DFT results

Task: estimate the r²SCAN+rVV10 result for HfI4 adsorbed on a full inhibitor layer of (dimethylamino)trimethylsilane (bound by SiMe3(NMe2) + H* → SiC3H9* + C2H7N; 2.5 per nm²) on amorphous HfO2 with 6.7 OH/nm² (1.19 nm² cell) (remark: one patch of a glass that a learned potential made).
Answer: shortest distance from the molecule's Hf to the surface's O 2.10 Å, height of the precursor's Hf above the undisturbed layer's top heavy atom -1.9 Å and net Bader charge of the adsorbed molecule 0.04 e

Q: What does r²SCAN+rVV10 give for tetrakis(tert-butoxo)hafnium adsorbed on Cu2O(100) slab with 5.6 bridge-bonded OH per nm² (native Cu oxide model) (1.43 nm² cell) (remark: crowded by its periodic images; includes a rearrangement of the surface)?
A: The shortest distance from the molecule's Hf to the surface's O is 2.12 Å, the shortest distance from the molecule's O to the surface's Cu is 1.88 Å, the shortest distance from the molecule's O to the surface's H is 1.82 Å, the elongation of the molecule's most stretched Hf-O bond on adsorption is 14 % and the net Bader charge of the adsorbed molecule is 0.02 e.

Q: What does r²SCAN+rVV10 give for HfCl4 adsorbed on a full inhibitor layer of aniline (bound by aniline + OH* → C6H6N* + H2O; 4.5 per nm²), less one molecule per cell, on amorphous Al2O3 with 7.2 OH/nm² (1.11 nm² cell) (remark: one patch of a glass that a learned potential made; the slab has a lower form)?
A: The shortest distance from the molecule's Hf to the surface's O is 2.31 Å, the shortest distance from the molecule's Hf to an inhibitor's N is 2.37 Å, the shortest distance from the molecule's Cl to the surface's Al is 2.33 Å, the height of the precursor's Hf above the undisturbed layer's top heavy atom is -3.1 Å and the net Bader charge of the adsorbed molecule is -0.16 e.

Task: estimate the r²SCAN+rVV10 result for HfCl4 adsorbed on a full inhibitor layer of trimethoxy(propyl)silane (bound by Si(nPr)(OMe)3 + H* → SiC5H13O2* + CH4O; 2.8 per nm²), less one molecule per cell, on amorphous SiO2 with 4.1 OH/nm² (1.45 nm² cell) (remark: one patch of a glass that a learned potential made; the slab has a lower form).
Answer: shortest distance from the molecule's Hf to the surface's O 2.23 Å, height of the precursor's Hf above the undisturbed layer's top heavy atom -2.6 Å and net Bader charge of the adsorbed molecule -0.07 e